- Mg3Ir2Al (space group Fd-3m): r2SCAN per-atom electron population of the occupied Ir(5d) states 8.5, Ir 5d-band center vs. E_F (occupied states) -2.54 eV, per-atom electron population of the occupied Al(3p) states 2.5, Al 3p-band center vs. E_F (occupied states) -4.10 eV
- PdSn4As2 (space group C2/m), 119Sn Mössbauer spectrum: r²SCAN+rVV10 average Mössbauer isomer shift (IS) referenced to CaSnO3 or SnO2 2.36 mm/s
- Ag4CuCl7 (space group Cm): r²SCAN+rVV10 shortest Cu–Cl bond length 2.27 Å, shortest Ag–Cl bond length 2.48 Å
- ScW2 (space group Fd-3m): r2SCAN L* (CIELAB colour) 83, redness (a*) -5, b* 2, metric chroma C*_ab 6